- InMgY2 (Fm-3m): r2SCAN volume 26.6 Å³/atom
- GeS5Sb2Sn (R3m): LDA (remark: doubtful: it includes the strain energy of another functional's geometry) energy of formation -0.30 eV/atom